According to DFT-LDA, an anti-aligned van der Waals bilayer of PtSe₂ with an AbC bottom layer and a CbA top layer (under -2% biaxial strain, stacking listed bottom to top, anions in uppercase) (remark: not checked against measurements) has a total energy relative to the AbC AcB stacking of 120.52 meV per unit cell and a spacing of the atomic planes bounding the van der Waals gap of 3.729 angstrom. At the DFT-LDA level, an anti-aligned van der Waals bilayer of PtS₂ with an AbC bottom layer and a CbA top layer (under +4% biaxial strain, stacking listed bottom to top, anions in uppercase) (remark: not checked against measurements) shows a total energy relative to the AbC AcB stacking of 139.58 meV per unit cell and a spacing of the atomic planes bounding the van der Waals gap of 3.601 angstrom.